* AcHO2 (P21/m), (100) surface, 8.7 Å film: TASK VBM depth below vacuum 4.30 eV
* PbHfSr₂O₆ (P2₁/c, monoclinic), (010) surface, 5.9 Å film: DFT-PBEsol VBM depth below vacuum 5.16 eV
* Ba₃Na₃AsSb₂ (P6̄2m, hexagonal), (101̄0) surface, 21.6 Å film: hybrid DFT (HSE06) VBM depth below vacuum 3.06 eV
* TiSr₂O₃F₂ (P4/nmm, tetragonal), (100) surface, 7.5 Å film: HSE12s VBM depth below vacuum 6.84 eV
* InCaBr₃ (Cmcm, orthorhombic), (010) surface, 13.8 Å film: DFT-PBEsol VBM depth below vacuum 5.65 eV
* ZrPtSe2Te2 (Cm), sheet, 1 layer: HSE06+D3(BJ) (remark: doubtful) VBM depth below vacuum 5.32 eV
* NaInSi2O6 (C2/c), (001) surface, 5.1 Å film: hybrid DFT (HSE06) VBM depth below vacuum 6.94 eV
* PbTe (P63/mmc), (11-20) surface, 9.0 Å film: DFT-PBEsol VBM depth below vacuum 4.50 eV [measured: PbTe (Fm-3m): ionisation energy 5 eV (sum of gap and electron affinity)]
* Hg₂CdTe₃ (F222, orthorhombic), (110) surface, 6.0 Å film: hybrid DFT (HSE06) VBM depth below vacuum 5.58 eV
* BaSrTe2 (R3m), (11-20) surface, 9.4 Å film: TM VBM depth below vacuum 4.28 eV
* CuNaC₂ (P4/mmm, tetragonal), (110) surface, 15.8 Å film: hybrid DFT (HSE06) VBM depth below vacuum 5.99 eV
* PbN3Br (Pnma), (010) surface, 8.4 Å film: DFT (r2SCAN) VBM depth below vacuum 6.34 eV
* HfO₂ (Pmn2₁, orthorhombic), (010) surface, 10.2 Å film: hybrid DFT (HSE06) VBM depth below vacuum 8.95 eV
* Al₃GaP₂As₂ (P3m1, trigonal), (112̄0) surface, 3.9 Å film: DFT (LDA) VBM depth below vacuum 5.86 eV
* SrZrO3 (C2/c), (001) surface, 11.1 Å film: DFT (r2SCAN) VBM depth below vacuum 5.40 eV
* MgTi3O6, (11-20) film, about 8 Å thick (on the ordered crystal's own axes), with N for the outermost O: DFT-PBEsol VBM depth below vacuum 6.03 eV
* CuLaO₃ (Pbcm, orthorhombic), (010) surface, 12.6 Å film: vdW-DF-C09 VBM depth below vacuum 4.71 eV
* HgCd₂Te₃ (Cc, monoclinic), (010) surface, 20.7 Å film: DFT (r2SCAN) VBM depth below vacuum 5.39 eV
* TlYGeBr₆, (112̄0) slab, about 14 Å thick (on the ordered crystal's own axes): hybrid DFT (HSE06) VBM depth below vacuum 6.91 eV
* Co2V2O7 (C2/m), (010) surface, 4.2 Å film: DFT (r2SCAN) VBM depth below vacuum 5.66 eV
* double perovskite OsScCa₂O₆, (010) surface, 5.6 Å film: DFT-PBEsol (remark: not the ground state) VBM depth below vacuum 4.36 eV
* Zr₃N₄ (R3̄m, rhombohedral), (112̄0) surface, 5.1 Å film: HISS VBM depth below vacuum 3.89 eV
* AgYSrSTe₂ (Cmcm, orthorhombic), (010) surface, 7.1 Å film: r2SCAN+D3(BJ) VBM depth below vacuum 4.00 eV
* SrCuAs (P63/mmc), (11-20) surface, 8.4 Å film: WC VBM depth below vacuum 3.10 eV